Task: estimate the PET-OMat-S (machine-learned potential) result for the (100) facet of BaZn2Bi2 (I4/mmm) (film thickness 10.0 Å).
Answer: surface energy per unit area 0.26 J m⁻²

Task: estimate the TM result for the (001) facet of CrPd2Au6 (C2/m) (film thickness 18.2 Å) (remark: not the ground state; doubtful: it includes the strain energy of another functional's geometry).
Answer: surface energy per unit area 1.59 J m⁻²

Q: What does WC give for the (110) facet of HfTiTe4 (Imma) (film thickness 5.5 Å) (remark: doubtful: it includes the strain energy of another functional's geometry)?
A: The surface energy per unit area is 0.43 J m⁻².

Task: estimate the r2SCAN result for the (010) facet of Mo2P3As (Cm) (film thickness 7.9 Å).
Answer: surface energy per unit area 2.33 J m⁻²

Q: What does r2SCAN+SOC give for the (001) facet of Sr2Ag (Pnma) (film thickness 11.1 Å)?
A: The surface energy per unit area is 0.48 J m⁻².

Task: estimate the PBEsol result for the (010) facet of GaAlS2Se (Cm) (film thickness 9.3 Å) (remark: doubtful: the cells may differ in a second way, such as a distortion that only some of them made, so their differences needn't come from the stated change).
Answer: surface energy per unit area 0.49 J m⁻²

Q: What does r2SCAN give for the (010) facet of VPd11 (Cmmm) (film thickness 5.8 Å)?
A: The surface energy per unit area is 1.67 J m⁻².

Q: What does r2SCAN-L give for the (010) facet of TiIr (Cmcm) (film thickness 12.2 Å) (remark: doubtful: it includes the strain energy of another functional's geometry)?
A: The surface energy per unit area is 2.31 J m⁻².

Task: estimate the SG4 result for the (11-20) facet of Ag4Cu3Al (R3m) (film thickness 7.0 Å) (remark: doubtful: it includes the strain energy of another functional's geometry).
Answer: surface energy per unit area 1.26 J m⁻²

Q: What does PBEsol give for the (010) facet of ZnVO3 (Cmcm) (film thickness 15.2 Å)?
A: The surface energy per unit area is 0.75 J m⁻².

Task: estimate the r2SCAN result for the (010) facet of ytterbium(II) bromide (Pnnm) (film thickness 13.5 Å).
Answer: surface energy per unit area 0.30 J m⁻²

Task: estimate the r2SCAN result for the (100) surface of Mo3IrPt2 (P2/m) (9.7 Å film).
Answer: surface energy per unit area 2.54 J m⁻²

Task: estimate the PBEsol result for the (10-10) facet of RbVBr3 (P6_3/mmc) (film thickness 6.3 Å).
Answer: surface energy per unit area 0.09 J m⁻²

Q: What does HSE06 give for the (0001) surface of Mg2PdAl (P63/mmc) (8.6 Å film) (remark: doubtful: it includes the strain energy of another functional's geometry)?
A: The surface energy per unit area is 0.86 J m⁻².

Task: estimate the LDA result for the (100) surface of PuOs2Si2 (I4/mmm) (6.1 Å film).
Answer: surface energy per unit area 2.64 J m⁻²

Task: estimate the LDA result for the (100) facet of SrCuNiP2 (I-4m2) (film thickness 8.0 Å) (remark: doubtful: it includes the strain energy of another functional's geometry).
Answer: surface energy per unit area 1.24 J m⁻²

Q: What does PBEsol give for the (11-20) surface of Zn4S3Te (R3m) (7.8 Å film)?
A: The surface energy per unit area is 0.34 J m⁻².

Q: What does r2SCAN+SOC give for the (11-20) surface of BaCu2Si (P63/mmc) (10.3 Å film) (remark: doubtful: it includes the strain energy of another functional's geometry)?
A: The surface energy per unit area is 0.84 J m⁻².

Q: What does HSE06 give for the (010) facet of In5N2AsSb2 (Cm) (film thickness 8.0 Å) (remark: doubtful: it includes the strain energy of another functional's geometry)?
A: The surface energy per unit area is 0.35 J m⁻².

Q: What does PET-OMAD-S (machine-learned potential) give for the (10-11) facet of V2Mo3 (R-3m) (film thickness 10.8 Å)?
A: The surface energy per unit area is 3.28 J m⁻².

Q: What does MS0 give for the (010) surface of Ag2CdSiS3Se (Cm) (11.7 Å film) (remark: doubtful: it includes the strain energy of another functional's geometry)?
A: The surface energy per unit area is 0.35 J m⁻².

Q: What does r2SCAN+D4 give for the (0001) facet of AgCu8 (R-3) (film thickness 12.5 Å)?
A: The surface energy per unit area is 1.92 J m⁻².

Q: What does PET-MAD-S 1.6 (machine-learned potential) give for the (100) surface of Sr2MgBi2 (Cmc21) (9.7 Å film)?
A: The surface energy per unit area is 0.75 J m⁻².

Q: What does WC give for the (110) facet of AuSn (Pnma) (film thickness 9.9 Å) (remark: doubtful: it includes the strain energy of another functional's geometry)?
A: The surface energy per unit area is 0.64 J m⁻².

Task: estimate the MACE-MPA-0 (machine-learned potential) result for the (100) surface of BaIrGe (P4/nmm) (4.2 Å film).
Answer: surface energy per unit area 0.67 J m⁻²

Q: What does rev-vdW-DF2 give for the (001) facet of Zr4TaN4 (I4/m) (film thickness 9.2 Å) (remark: doubtful: it includes the strain energy of another functional's geometry)?
A: The surface energy per unit area is 1.89 J m⁻².

Task: estimate the PBEsol result for the (110) facet of MnRuCoSn (F-43m) (film thickness 4.3 Å).
Answer: surface energy per unit area 1.85 J m⁻²

Q: What does HSE06 give for the (100) surface of Mg2SnSiP4 (I-4) (8.7 Å film)?
A: The surface energy per unit area is 1.03 J m⁻².

Task: estimate the r2SCAN+D4 result for the (11-20) facet of Li2Ba2PSb (P-6m2) (film thickness 7.0 Å) (remark: doubtful: it includes the strain energy of another functional's geometry).
Answer: surface energy per unit area 0.76 J m⁻²

Task: estimate the PET-OMat-S (machine-learned potential) result for the (110) facet of Ir2Co3 (I4/mmm) (film thickness 7.5 Å).
Answer: surface energy per unit area 2.62 J m⁻²

Q: What does r2SCAN+rVV10 give for the (010) facet of La3NiSi3 (Imm2) (film thickness 4.3 Å)?
A: The surface energy per unit area is 1.41 J m⁻².

Q: What does r2SCAN give for the (11-20) facet of Zr2Pd3NiAl2 (P3m1) (film thickness 6.3 Å)?
A: The surface energy per unit area is 1.91 J m⁻².